Simulation summary

- Li2VF6 (P42/mnm): r2SCAN+U ΔEf -3.15 eV per atom
- VSc3O6 (No. 148): HSE06 ΔEf -3.50 eV per atom
- MgAlAsTe (R3m): r2SCAN+rVV10 ΔEf -0.69 eV per atom
- AlBN2 (No. 166): r2SCAN ΔEf -1.14 eV per atom
- MgSc2GaZrN5 (P3m1): r2SCAN ΔEf -1.58 eV per atom
- Sr3WTe5 (Pmmm): r2SCAN ΔEf -1.09 eV per atom
- CaSi2Sb (No. 2): r2SCAN ΔEf -0.45 eV per atom
- HfSi2N4 (Pnma): r2SCAN ΔEf -1.35 eV per atom